Relaxed structures from a DFT study of N on Te's site beside N on Te's site in the same plane in free-standing monolayer 2H-MoTe2

They can include metastable forms and reference structures, such as a clean host or a free molecule. Learned potentials proposed many of the starting structures, and made any amorphous part.

A slab (Mo36N2Te70), relaxed in HSE06:
108
Lattice="21.0747 0 0 -10.5374 18.2512 0 0 0 20" pbc="T T F"
Te 0.011 2.024 7.939
Te -1.754 5.081 7.939
Te 1.735 5.058 8.331
Te 3.522 2.032 8.351
Te 14.04 2.018 8.437
Te 17.587 2.042 8.401
Te 5.257 5.077 8.439
Te 15.825 5.06 8.4
Te -3.514 8.071 8.432
Te 0.008 8.118 8.351
Te 3.513 8.098 8.44
Te 14.038 8.107 8.438
Te -5.273 11.148 8.448
Te -1.758 11.16 8.42
Te -7.032 14.195 8.448
Te 10.527 14.187 8.438
Te -5.264 17.233 8.42
Te 5.255 17.234 8.437
Te -8.817 17.256 8.432
Te 8.782 17.259 8.4
Te 7.025 2.028 8.461
Te 10.535 2.032 8.481
Te 8.775 5.072 8.485
Te 12.301 5.069 8.486
Te 7.021 8.11 8.486
Te 10.527 8.106 8.485
Te 5.267 11.147 8.485
Te 8.771 11.148 8.485
Te 12.287 11.15 8.489
Te 1.757 11.154 8.461
Te -3.517 14.193 8.475
Te 0.001 14.195 8.468
Te 3.515 14.191 8.481
Te 7.028 14.202 8.486
Te -1.756 17.238 8.468
Te 1.752 17.235 8.485
Mo 1.556 2.936 10.004
Mo -1.516 3.18 9.974
Mo -0.192 5.963 10.004
Mo -0.057 0.301 10.087
Mo -3.28 5.884 10.087
Mo 3.507 0.038 10.169
Mo 14.073 0.014 10.247
Mo 17.581 0.019 10.189
Mo 15.831 3.049 10.189
Mo 5.221 3.054 10.201
Mo 3.444 6.044 10.19
Mo 14.108 6.095 10.228
Mo -1.727 9.102 10.169
Mo 1.742 9.079 10.201
Mo 15.785 9.102 10.216
Mo -3.51 12.134 10.237
Mo -7.012 12.175 10.25
Mo -0.018 12.151 10.24
Mo -5.296 15.229 10.237
Mo 12.262 15.203 10.216
Mo 8.82 15.254 10.228
Mo -3.536 18.244 10.24
Mo 10.529 0.006 10.264
Mo 8.771 3.044 10.264
Mo 12.319 3.03 10.258
Mo 6.997 6.076 10.261
Mo 10.537 6.083 10.272
Mo 5.248 9.106 10.261
Mo 8.778 9.124 10.278
Mo 12.3 9.104 10.261
Mo 3.509 12.157 10.264
Mo 7.024 12.168 10.272
Mo 10.522 12.184 10.261
Mo -1.754 15.211 10.255
Mo 1.757 15.199 10.264
Mo 5.271 15.237 10.258
N -0.082 2.122 10.821
N -1.715 4.952 10.821
Te 17.778 2.153 11.832
Te 3.338 2.081 11.913
Te 1.509 4.927 11.868
Te -0.042 7.934 11.912
Te -3.449 7.962 11.893
Te -8.879 17.367 11.893
Te 6.962 2.034 12.015
Te 10.54 2.036 12.047
Te 14.109 2.043 12.029
Te 5.182 5.051 12.008
Te 12.347 5.073 12.026
Te 15.963 5.056 11.966
Te 3.452 8.046 12.008
Te 14.082 8.095 12.039
Te -5.256 11.118 12.026
Te -1.757 11.087 12.012
Te 1.729 11.096 12.015
Te 12.3 11.157 12.031
Te -7.049 14.224 12.026
Te -3.532 14.184 12.014
Te -0.009 14.174 12.04
Te 3.521 14.194 12.047
Te 7.054 14.24 12.026
Te 10.538 14.232 12.039
Te -1.779 17.241 12.04
Te 1.769 17.244 12.035
Te -5.327 17.27 12.012
Te 5.312 17.281 12.029
Te 8.848 17.38 11.966
Te 8.762 5.067 12.052
Te 7.001 8.098 12.054
Te 10.542 8.107 12.061
Te 5.257 11.139 12.052
Te 8.779 11.161 12.061

A slab (Mo36N2Te70, charge +2), relaxed in HSE06:
108
Lattice="21.0747 0 0 -10.5374 18.2512 0 0 0 20" pbc="T T F"
Te 0.015 2.025 7.94
Te -1.758 5.082 7.938
Te 3.525 2.037 8.416
Te 7.043 2.022 8.436
Te 14.034 2.018 8.421
Te 17.578 2.041 8.362
Te 1.736 5.062 8.421
Te 5.261 5.066 8.421
Te 15.806 5.063 8.373
Te -3.512 8.098 8.404
Te 0.013 8.118 8.389
Te 3.511 8.118 8.401
Te 14.041 8.113 8.429
Te -5.271 11.157 8.443
Te -1.759 11.166 8.413
Te 1.758 11.166 8.442
Te -7.024 14.196 8.449
Te 10.533 14.185 8.433
Te -8.79 17.24 8.398
Te -5.261 17.231 8.423
Te 5.253 17.23 8.423
Te 8.78 17.242 8.374
Te 10.534 2.033 8.471
Te 8.767 5.076 8.495
Te 12.296 5.071 8.457
Te 7.021 8.109 8.467
Te 10.532 8.111 8.474
Te 5.268 11.138 8.494
Te 8.779 11.149 8.469
Te 12.293 11.152 8.466
Te -3.513 14.195 8.454
Te 0 14.194 8.467
Te 3.513 14.193 8.464
Te 7.026 14.196 8.456
Te -1.761 17.241 8.473
Te 1.749 17.234 8.461
Mo -1.545 3.17 9.948
Mo -0.036 0.234 10.059
Mo 1.494 2.896 10.084
Mo -3.323 5.917 10.062
Mo -0.245 5.951 10.057
Mo 3.5 0.004 10.185
Mo 6.992 0.016 10.244
Mo 14.065 0.01 10.23
Mo 17.589 0.034 10.163
Mo 12.316 3.046 10.243
Mo 15.841 3.048 10.164
Mo 5.301 3.066 10.221
Mo 3.524 6.119 10.211
Mo 14.1 6.084 10.213
Mo -1.743 9.116 10.175
Mo 1.79 9.108 10.207
Mo 15.801 9.101 10.205
Mo -0.012 12.138 10.237
Mo -7.019 12.171 10.243
Mo -3.505 12.151 10.232
Mo -5.275 15.223 10.236
Mo 5.28 15.224 10.241
Mo 12.265 15.224 10.208
Mo 8.803 15.252 10.212
Mo 10.541 0.005 10.257
Mo 8.758 3.031 10.26
Mo 6.962 6.095 10.261
Mo 10.553 6.085 10.262
Mo 5.241 9.06 10.257
Mo 8.767 9.121 10.268
Mo 12.302 9.117 10.25
Mo 3.494 12.162 10.256
Mo 7.039 12.177 10.26
Mo 10.533 12.174 10.251
Mo -1.765 15.204 10.25
Mo 1.763 15.21 10.254
N -0.073 2.087 10.8
N -1.746 4.961 10.793
Te 17.774 2.153 11.825
Te 3.387 2.064 11.913
Te 1.585 4.985 11.865
Te 15.949 5.053 11.943
Te -3.457 7.972 11.899
Te -0.039 7.975 11.914
Te -8.881 17.352 11.917
Te 8.843 17.371 11.938
Te 10.55 2.037 12.04
Te 14.112 2.044 12.007
Te 5.208 5.058 12.049
Te 8.765 5.074 12.032
Te 12.348 5.073 12.028
Te 14.084 8.096 12.024
Te -5.255 11.123 12.017
Te -1.764 11.103 12.017
Te 1.735 11.121 12.03
Te 5.262 11.137 12.026
Te 12.303 11.158 12.035
Te -7.047 14.223 12.016
Te -3.526 14.183 12.027
Te -0.004 14.178 12.03
Te 3.525 14.202 12.041
Te 7.052 14.239 12.026
Te 10.536 14.23 12.023
Te -1.774 17.241 12.031
Te 1.775 17.247 12.036
Te -5.316 17.252 12.022
Te 5.315 17.283 12.003
Te 6.999 2.024 12.053
Te 3.468 8.084 12.058
Te 7.009 8.106 12.062
Te 10.549 8.112 12.051
Te 8.786 11.164 12.054

A slab (Mo36N2Te70, charge -1, net moment 1 μB), relaxed in r2SCAN+rVV10:
108
Lattice="21.2375 0 0 -10.6187 18.3922 0 0 0 20" pbc="T T F"
Te -0.001 2.051 7.916
Te -1.765 5.107 7.916
Te 1.753 5.1 8.344
Te 14.165 2.044 8.443
Te 3.533 2.059 8.367
Te 17.731 2.064 8.365
Te 15.945 5.118 8.402
Te -3.544 8.132 8.424
Te 0.01 8.162 8.368
Te -1.771 11.239 8.432
Te 10.61 14.294 8.448
Te -8.889 17.389 8.423
Te -5.311 17.371 8.43
Te 5.313 17.377 8.442
Te 8.866 17.381 8.402
Te 7.077 2.047 8.469
Te 10.621 2.049 8.49
Te 5.298 5.117 8.451
Te 8.843 5.11 8.499
Te 12.392 5.108 8.486
Te 3.541 8.162 8.452
Te 7.073 8.171 8.501
Te 10.609 8.169 8.5
Te 14.144 8.173 8.451
Te -5.312 11.234 8.459
Te 1.771 11.237 8.469
Te 5.307 11.234 8.498
Te 8.839 11.234 8.501
Te 12.384 11.237 8.496
Te -7.086 14.305 8.459
Te -3.543 14.303 8.479
Te 0.003 14.305 8.478
Te 3.545 14.306 8.491
Te 7.079 14.308 8.485
Te -1.769 17.373 8.478
Te 1.773 17.372 8.486
Mo -1.557 3.19 9.944
Mo 1.533 2.954 10.02
Mo -0.216 5.983 10.022
Mo -0.051 0.311 10.083
Mo -3.296 5.933 10.083
Mo 3.521 0.036 10.18
Mo 17.737 0.04 10.184
Mo 5.265 3.079 10.22
Mo 15.982 3.08 10.185
Mo 3.488 6.1 10.214
Mo 14.196 6.142 10.24
Mo -1.748 9.162 10.181
Mo 1.759 9.153 10.221
Mo 15.913 9.171 10.23
Mo 12.358 15.327 10.228
Mo 8.878 15.353 10.239
Mo 10.618 0.004 10.277
Mo 14.188 0.017 10.255
Mo 8.839 3.063 10.28
Mo 12.42 3.06 10.269
Mo 7.051 6.12 10.281
Mo 10.622 6.126 10.29
Mo 5.286 9.179 10.281
Mo 8.843 9.193 10.298
Mo 12.395 9.182 10.28
Mo -3.535 12.233 10.252
Mo -0.015 12.244 10.255
Mo -7.067 12.268 10.267
Mo 3.533 12.254 10.28
Mo 7.075 12.268 10.29
Mo 10.61 12.276 10.279
Mo -5.332 15.346 10.251
Mo -1.769 15.327 10.268
Mo 1.772 15.325 10.277
Mo 5.322 15.358 10.268
Mo -3.564 18.389 10.254
N -0.087 2.139 10.845
N -1.732 4.989 10.845
Te 3.348 2.101 11.928
Te 17.946 2.187 11.878
Te 1.522 4.966 11.888
Te -3.474 8.009 11.92
Te -0.045 7.981 11.929
Te -8.959 17.51 11.918
Te 7.016 2.048 12.04
Te 14.249 2.071 12.033
Te 5.226 5.087 12.038
Te 16.097 5.103 11.966
Te 3.479 8.113 12.038
Te -5.292 11.202 12.046
Te -1.771 11.165 12.028
Te 1.742 11.184 12.04
Te -7.104 14.34 12.044
Te -3.557 14.296 12.037
Te -5.376 17.408 12.027
Te 5.379 17.436 12.033
Te 8.928 17.52 11.965
Te 10.632 2.051 12.065
Te 8.833 5.102 12.075
Te 12.443 5.108 12.055
Te 7.054 8.16 12.08
Te 10.626 8.168 12.084
Te 14.193 8.155 12.057
Te 5.295 11.23 12.076
Te 12.398 11.246 12.06
Te 8.847 11.25 12.083
Te -0.006 14.286 12.058
Te 3.553 14.314 12.064
Te 10.619 14.345 12.056
Te 7.105 14.354 12.054
Te -1.79 17.376 12.057
Te 1.795 17.385 12.055

A slab (Mo36N2Te70, charge -1, net moment 1 μB), relaxed in HSE06:
108
Lattice="21.0747 0 0 -10.5374 18.2512 0 0 0 20" pbc="T T F"
Te 0.002 2.039 7.934
Te -1.747 5.068 7.934
Te 1.74 5.06 8.349
Te 3.51 2.042 8.369
Te 14.057 2.027 8.44
Te 17.596 2.047 8.374
Te 5.262 5.081 8.447
Te 15.827 5.078 8.4
Te -3.512 8.068 8.431
Te 0.011 8.103 8.369
Te 3.519 8.1 8.447
Te 14.038 8.112 8.445
Te -1.754 11.156 8.429
Te 10.532 14.185 8.445
Te -5.266 17.238 8.428
Te 5.271 17.244 8.44
Te -8.82 17.26 8.432
Te 8.8 17.251 8.402
Te 7.025 2.032 8.469
Te 10.542 2.035 8.487
Te 8.779 5.073 8.494
Te 12.302 5.071 8.486
Te 7.024 8.111 8.497
Te 10.531 8.108 8.494
Te -5.268 11.148 8.456
Te 8.775 11.15 8.495
Te 1.76 11.151 8.469
Te 5.27 11.15 8.493
Te 12.292 11.153 8.494
Te -7.029 14.198 8.456
Te -3.513 14.195 8.48
Te 0.005 14.197 8.476
Te 3.521 14.197 8.488
Te 7.03 14.202 8.485
Te -1.752 17.242 8.476
Te 1.761 17.24 8.486
Mo -1.54 3.169 9.946
Mo 1.529 2.93 10.021
Mo -0.21 5.944 10.02
Mo -0.054 0.312 10.083
Mo -3.272 5.882 10.081
Mo 3.504 0.036 10.177
Mo 14.081 0.018 10.247
Mo 17.6 0.032 10.18
Mo 5.228 3.062 10.212
Mo 15.853 3.059 10.18
Mo 3.469 6.058 10.205
Mo 14.095 6.103 10.231
Mo -1.729 9.1 10.176
Mo 1.753 9.08 10.212
Mo 15.788 9.102 10.221
Mo -3.504 12.138 10.242
Mo -0.015 12.152 10.246
Mo -5.29 15.232 10.242
Mo 8.82 15.238 10.231
Mo 12.264 15.205 10.221
Mo -3.534 18.246 10.246
Mo 10.537 0.007 10.268
Mo 8.776 3.043 10.27
Mo 12.327 3.036 10.26
Mo 7.002 6.075 10.269
Mo 10.543 6.082 10.279
Mo 5.25 9.111 10.269
Mo 8.781 9.125 10.286
Mo 12.302 9.11 10.268
Mo -7.008 12.177 10.256
Mo 3.511 12.162 10.27
Mo 7.025 12.173 10.278
Mo 10.529 12.183 10.268
Mo -1.751 15.213 10.259
Mo 1.761 15.206 10.268
Mo 5.281 15.242 10.259
N -0.083 2.125 10.845
N -1.713 4.951 10.845
Te 3.333 2.085 11.918
Te 17.799 2.165 11.863
Te 1.521 4.934 11.875
Te -0.041 7.928 11.918
Te -3.447 7.952 11.902
Te -8.886 17.373 11.902
Te 6.966 2.035 12.021
Te 10.552 2.037 12.048
Te 14.137 2.055 12.02
Te 5.191 5.053 12.022
Te 12.352 5.072 12.034
Te 15.971 5.064 11.957
Te 3.459 8.053 12.022
Te 14.084 8.096 12.042
Te -5.25 11.117 12.029
Te -1.754 11.085 12.015
Te 1.733 11.099 12.021
Te 12.305 11.16 12.039
Te -7.047 14.229 12.029
Te -3.528 14.187 12.019
Te -0.003 14.178 12.042
Te 3.528 14.204 12.048
Te 7.056 14.245 12.034
Te 10.541 14.232 12.042
Te -1.773 17.244 12.042
Te -5.328 17.273 12.016
Te 1.781 17.252 12.038
Te 5.335 17.3 12.021
Te 8.859 17.383 11.956
Te 8.769 5.066 12.057
Te 7.005 8.1 12.06
Te 10.547 8.108 12.066
Te 5.259 11.145 12.058
Te 8.782 11.164 12.066

A slab (Mo36N2Te70, charge -2), relaxed in r2SCAN+rVV10:
108
Lattice="21.2375 0 0 -10.6187 18.3922 0 0 0 20" pbc="T T F"
Te -0.014 2.056 7.91
Te -1.766 5.091 7.909
Te 17.717 2.055 8.318
Te 14.169 2.047 8.444
Te 3.515 2.071 8.39
Te 1.756 5.101 8.371
Te 15.939 5.131 8.401
Te -3.549 8.123 8.426
Te 0.012 8.14 8.389
Te -1.773 11.227 8.441
Te -8.899 17.389 8.427
Te -5.322 17.375 8.442
Te 5.318 17.379 8.444
Te 8.873 17.37 8.402
Te 7.069 2.047 8.48
Te 10.62 2.046 8.497
Te 5.298 5.119 8.459
Te 8.839 5.106 8.51
Te 12.385 5.107 8.485
Te 3.543 8.16 8.46
Te 7.069 8.169 8.516
Te 10.605 8.167 8.512
Te 14.137 8.175 8.456
Te -5.314 11.232 8.466
Te 1.768 11.23 8.479
Te 5.302 11.233 8.51
Te 8.835 11.232 8.512
Te 12.382 11.236 8.505
Te -7.089 14.306 8.467
Te -3.547 14.302 8.487
Te -0.001 14.301 8.487
Te 3.542 14.305 8.498
Te 7.076 14.304 8.486
Te 10.608 14.287 8.456
Te -1.775 17.372 8.487
Te 1.77 17.371 8.487
Mo -1.605 3.162 9.899
Mo 1.493 2.94 10.044
Mo -0.247 5.955 10.043
Mo -0.056 0.325 10.081
Mo -3.287 5.921 10.08
Mo 3.51 0.035 10.191
Mo 17.745 0.058 10.171
Mo 5.27 3.089 10.234
Mo 16.002 3.078 10.17
Mo 3.516 6.118 10.234
Mo 14.176 6.146 10.242
Mo -1.755 9.153 10.19
Mo 1.77 9.15 10.234
Mo 15.906 9.17 10.234
Mo 8.871 15.334 10.243
Mo 12.354 15.321 10.235
Mo 10.618 0 10.282
Mo 14.186 0.016 10.252
Mo 8.838 3.057 10.289
Mo 12.421 3.062 10.27
Mo 7.051 6.115 10.294
Mo 10.622 6.119 10.298
Mo 5.281 9.18 10.294
Mo 8.84 9.191 10.309
Mo 12.391 9.182 10.288
Mo -3.536 12.232 10.258
Mo -0.018 12.238 10.263
Mo -7.068 12.268 10.274
Mo 3.527 12.256 10.289
Mo 7.07 12.27 10.298
Mo 10.608 12.272 10.288
Mo -5.334 15.346 10.259
Mo -1.773 15.325 10.275
Mo 1.769 15.327 10.282
Mo 5.323 15.358 10.27
Mo -3.57 18.388 10.263
N -0.097 2.133 10.866
N -1.742 4.982 10.864
Te 3.338 2.107 11.936
Te 17.966 2.199 11.895
Te 1.532 4.972 11.895
Te -3.481 7.995 11.926
Te -0.046 7.969 11.936
Te -8.976 17.511 11.927
Te 7.014 2.046 12.05
Te 14.269 2.077 12.021
Te 16.097 5.102 11.953
Te -1.775 11.154 12.033
Te 1.739 11.182 12.049
Te -3.56 14.293 12.044
Te -5.386 17.409 12.034
Te 5.393 17.45 12.022
Te 8.926 17.521 11.954
Te 10.638 2.047 12.067
Te 5.231 5.088 12.06
Te 8.834 5.096 12.084
Te 12.443 5.103 12.062
Te 3.481 8.118 12.059
Te 7.052 8.159 12.089
Te 10.625 8.164 12.091
Te 14.189 8.153 12.062
Te -5.294 11.198 12.051
Te 5.291 11.234 12.084
Te 8.843 11.25 12.091
Te 12.397 11.244 12.068
Te -7.108 14.34 12.051
Te -0.008 14.284 12.061
Te 3.552 14.32 12.067
Te 10.615 14.342 12.063
Te 7.1 14.356 12.063
Te -1.792 17.374 12.061
Te 1.799 17.387 12.058

A slab (Mo36N2Te70, charge -2, net moment 2 μB), relaxed in r2SCAN+rVV10:
108
Lattice="21.2375 0 0 -10.6187 18.3922 0 0 0 20" pbc="T T F"
Te 0.009 2.055 7.912
Te -1.759 5.116 7.911
Te 1.767 5.11 8.342
Te 3.539 2.062 8.373
Te 17.74 2.068 8.375
Te 15.943 5.119 8.413
Te -3.544 8.135 8.428
Te 0.016 8.169 8.369
Te -1.768 11.242 8.439
Te -8.89 17.385 8.435
Te -5.311 17.372 8.441
Te 8.865 17.378 8.421
Te 7.081 2.044 8.476
Te 10.622 2.046 8.503
Te 14.167 2.043 8.456
Te 5.305 5.118 8.459
Te 8.845 5.109 8.512
Te 12.389 5.104 8.491
Te 3.545 8.168 8.458
Te 7.076 8.173 8.513
Te 10.613 8.17 8.514
Te 14.146 8.173 8.463
Te -5.309 11.237 8.464
Te 1.771 11.242 8.473
Te 5.307 11.236 8.51
Te 8.842 11.237 8.516
Te 12.39 11.239 8.505
Te -7.08 14.304 8.465
Te -3.541 14.305 8.488
Te 0.002 14.307 8.486
Te 3.542 14.306 8.503
Te 7.073 14.305 8.49
Te 10.611 14.294 8.464
Te -1.768 17.373 8.487
Te 1.773 17.373 8.497
Te 5.312 17.376 8.455
Mo -1.54 3.205 9.944
Mo 1.538 2.966 10.017
Mo -0.206 5.988 10.015
Mo -0.042 0.329 10.086
Mo -3.284 5.938 10.081
Mo 3.521 0.04 10.185
Mo 17.727 0.047 10.194
Mo 5.276 3.079 10.227
Mo 15.986 3.075 10.192
Mo 3.495 6.108 10.216
Mo 14.184 6.139 10.246
Mo -1.745 9.163 10.182
Mo 1.764 9.162 10.225
Mo 15.919 9.18 10.236
Mo 8.864 15.337 10.248
Mo 12.373 15.318 10.239
Mo 10.617 0.001 10.287
Mo 14.185 0.014 10.264
Mo 8.838 3.058 10.289
Mo 12.418 3.062 10.278
Mo 7.053 6.119 10.29
Mo 10.628 6.121 10.299
Mo 5.285 9.179 10.29
Mo 8.846 9.193 10.308
Mo 12.399 9.187 10.289
Mo -3.533 12.235 10.257
Mo -0.013 12.246 10.261
Mo -7.059 12.269 10.275
Mo 3.527 12.254 10.288
Mo 7.072 12.274 10.3
Mo 10.619 12.274 10.289
Mo -5.33 15.345 10.259
Mo -1.768 15.328 10.276
Mo 1.768 15.325 10.286
Mo 5.321 15.351 10.278
Mo -3.561 18.389 10.262
N -0.077 2.149 10.847
N -1.722 4.999 10.845
Te 3.348 2.108 11.926
Te 17.962 2.196 11.878
Te 1.53 4.975 11.883
Te -3.47 8.009 11.918
Te -0.042 7.982 11.925
Te -8.961 17.51 11.917
Te 7.018 2.046 12.049
Te 14.252 2.072 12.037
Te 5.227 5.089 12.042
Te 16.101 5.108 11.959
Te 3.479 8.115 12.042
Te -1.769 11.162 12.029
Te 1.74 11.186 12.048
Te -3.555 14.296 12.043
Te -5.379 17.411 12.031
Te 5.378 17.434 12.039
Te 8.931 17.517 11.955
Te 10.632 2.048 12.071
Te 8.835 5.1 12.081
Te 12.444 5.105 12.065
Te 7.055 8.161 12.086
Te 10.631 8.169 12.089
Te 14.197 8.154 12.059
Te -5.287 11.204 12.054
Te 5.293 11.231 12.081
Te 12.405 11.247 12.069
Te 8.85 11.252 12.087
Te -7.096 14.336 12.056
Te -0.007 14.285 12.065
Te 3.549 14.313 12.07
Te 10.619 14.346 12.061
Te 7.1 14.351 12.068
Te -1.791 17.374 12.065
Te 1.794 17.385 12.064

A slab (Mo36N2Te70, charge -2), relaxed in HSE06:
108
Lattice="21.0747 0 0 -10.5374 18.2512 0 0 0 20" pbc="T T F"
Te -0.011 2.044 7.927
Te -1.748 5.053 7.927
Te 17.58 2.038 8.32
Te 14.064 2.033 8.444
Te 3.492 2.057 8.396
Te 1.744 5.063 8.381
Te 15.823 5.095 8.402
Te -3.515 8.061 8.435
Te 0.014 8.08 8.396
Te -1.753 11.145 8.441
Te -5.275 17.245 8.441
Te 5.28 17.247 8.443
Te 8.811 17.239 8.402
Te -8.827 17.261 8.435
Te 7.019 2.035 8.481
Te 10.544 2.034 8.497
Te 5.266 5.086 8.457
Te 8.779 5.07 8.506
Te 12.298 5.072 8.484
Te 3.525 8.101 8.457
Te 7.023 8.111 8.511
Te 10.529 8.107 8.506
Te 14.033 8.116 8.453
Te -5.267 11.147 8.465
Te 1.759 11.146 8.481
Te 8.773 11.149 8.507
Te 5.268 11.152 8.506
Te 12.293 11.153 8.502
Te -7.03 14.2 8.465
Te -3.515 14.194 8.489
Te 0.004 14.194 8.487
Te 3.521 14.199 8.496
Te 7.029 14.198 8.484
Te 10.533 14.178 8.452
Te -1.756 17.242 8.487
Te 1.761 17.24 8.488
Mo -1.594 3.136 9.894
Mo 1.484 2.914 10.047
Mo -0.247 5.913 10.047
Mo -0.056 0.325 10.081
Mo -3.259 5.873 10.081
Mo 3.494 0.035 10.189
Mo 14.081 0.018 10.245
Mo 17.612 0.054 10.165
Mo 5.236 3.075 10.227
Mo 15.878 3.058 10.165
Mo 3.505 6.08 10.227
Mo 14.073 6.109 10.234
Mo -1.735 9.093 10.188
Mo 1.768 9.082 10.227
Mo 15.782 9.102 10.228
Mo 8.814 15.217 10.234
Mo 12.26 15.201 10.228
Mo 10.541 0.004 10.274
Mo 8.777 3.039 10.28
Mo 12.332 3.042 10.262
Mo 7.006 6.073 10.283
Mo 10.546 6.077 10.287
Mo 5.25 9.115 10.283
Mo 8.78 9.125 10.297
Mo 12.301 9.114 10.277
Mo -3.503 12.138 10.251
Mo -0.015 12.148 10.256
Mo -7.007 12.178 10.265
Mo 3.508 12.166 10.279
Mo 7.023 12.178 10.287
Mo 10.531 12.18 10.277
Mo -5.29 15.233 10.251
Mo -1.753 15.211 10.268
Mo 1.761 15.211 10.274
Mo 5.288 15.243 10.262
Mo -3.537 18.249 10.256
N -0.091 2.118 10.864
N -1.723 4.947 10.864
Te 3.325 2.093 11.926
Te 17.824 2.179 11.881
Te 1.533 4.941 11.882
Te 15.972 5.066 11.943
Te -3.454 7.94 11.913
Te -0.038 7.918 11.926
Te -8.901 17.374 11.913
Te 8.861 17.383 11.942
Te 6.967 2.035 12.033
Te 14.162 2.062 12.008
Te 5.203 5.056 12.045
Te 12.353 5.069 12.045
Te 3.468 8.062 12.045
Te 14.08 8.096 12.048
Te -5.249 11.115 12.036
Te -1.756 11.077 12.023
Te 1.733 11.1 12.033
Te 12.307 11.161 12.049
Te -7.049 14.232 12.036
Te -3.529 14.186 12.027
Te -0.002 14.178 12.047
Te 7.053 14.248 12.045
Te 10.539 14.23 12.048
Te -1.773 17.244 12.047
Te -5.335 17.276 12.023
Te 1.789 17.256 12.043
Te 5.354 17.317 12.008
Te 10.562 2.036 12.052
Te 8.774 5.062 12.067
Te 7.007 8.101 12.071
Te 10.548 8.106 12.073
Te 5.258 11.152 12.066
Te 8.781 11.166 12.072
Te 3.531 14.213 12.051

A slab (Mo36N2Te70, charge -2, net moment 2 μB), relaxed in HSE06:
108
Lattice="21.0747 0 0 -10.5374 18.2512 0 0 0 20" pbc="T T F"
Te -0.004 2.076 7.928
Te -1.75 5.105 7.925
Te 1.752 5.085 8.348
Te 3.493 2.053 8.383
Te 17.616 2.062 8.392
Te 5.269 5.082 8.45
Te 15.826 5.083 8.391
Te -3.505 8.087 8.413
Te 0.02 8.121 8.359
Te 3.524 8.113 8.439
Te 14.044 8.111 8.449
Te -1.745 11.165 8.424
Te -6.983 14.164 8.43
Te -5.278 17.236 8.444
Te 5.263 17.232 8.449
Te 8.78 17.229 8.427
Te 7.021 2.029 8.478
Te 10.544 2.033 8.494
Te 14.067 2.024 8.452
Te 8.785 5.069 8.5
Te 12.307 5.068 8.49
Te 7.029 8.11 8.501
Te 10.537 8.11 8.502
Te -5.249 11.138 8.457
Te 5.265 11.146 8.497
Te 1.76 11.155 8.463
Te 8.778 11.154 8.505
Te 12.307 11.154 8.5
Te -3.503 14.198 8.486
Te 0.006 14.2 8.476
Te 3.507 14.192 8.491
Te 6.992 14.175 8.459
Te 10.534 14.193 8.486
Te -8.835 17.233 8.468
Te -1.756 17.243 8.481
Te 1.755 17.24 8.489
Mo 1.51 2.968 10.029
Mo -1.527 3.241 9.959
Mo -0.206 5.976 10.011
Mo -0.069 0.357 10.079
Mo -3.293 5.922 10.067
Mo 3.501 0.046 10.186
Mo 17.564 0.039 10.189
Mo 5.23 3.068 10.219
Mo 15.862 3.078 10.182
Mo 3.489 6.087 10.203
Mo 14.104 6.099 10.232
Mo -1.724 9.11 10.168
Mo 1.758 9.091 10.209
Mo 15.807 9.094 10.22
Mo -3.49 12.136 10.243
Mo -0.009 12.154 10.245
Mo -8.702 15.137 10.239
Mo -5.284 15.214 10.25
Mo 8.719 15.188 10.24
Mo 10.534 0.005 10.274
Mo 14.072 0.006 10.252
Mo 8.778 3.04 10.275
Mo 12.33 3.034 10.264
Mo 7.009 6.074 10.272
Mo 10.55 6.08 10.282
Mo 5.248 9.109 10.27
Mo 8.781 9.124 10.289
Mo 12.314 9.111 10.271
Mo -6.976 12.163 10.261
Mo 3.5 12.156 10.271
Mo 7.011 12.175 10.282
Mo 10.543 12.161 10.276
Mo -1.742 15.214 10.264
Mo 1.753 15.207 10.271
Mo 5.271 15.214 10.263
Mo -3.534 18.241 10.254
N -0.087 2.194 10.85
N -1.717 4.991 10.839
Te 3.317 2.098 11.919
Te 17.812 2.168 11.859
Te 1.537 4.975 11.869
Te -0.037 7.944 11.914
Te -3.433 7.962 11.904
Te -8.906 17.344 11.875
Te 8.848 17.356 11.929
Te 6.963 2.033 12.026
Te 14.148 2.053 12.016
Te 5.195 5.061 12.023
Te 12.36 5.07 12.035
Te 15.984 5.075 11.957
Te 3.462 8.065 12.026
Te 14.095 8.093 12.04
Te -5.226 11.102 12.032
Te -1.744 11.085 12.014
Te 1.73 11.099 12.025
Te 12.322 11.158 12.044
Te -3.514 14.184 12.021
Te -0.002 14.175 12.047
Te 3.513 14.196 12.05
Te 10.536 14.233 12.022
Te -1.775 17.243 12.049
Te 1.775 17.25 12.045
Te -5.337 17.269 12.016
Te 5.322 17.282 12.024
Te 10.555 2.036 12.052
Te 8.774 5.065 12.06
Te 7.007 8.1 12.06
Te 10.553 8.109 12.065
Te 5.252 11.139 12.058
Te 8.783 11.165 12.065
Te -6.993 14.186 12.075
Te 7.013 14.214 12.071
